WMo₂O₉ (space group Cmmm) by PBE (remark: doubtful: the cell and its end members may not have kept one structure) => mixing energy relative to WO₃ and MoO₃ in the P6/mmm structure 0.960 meV per atom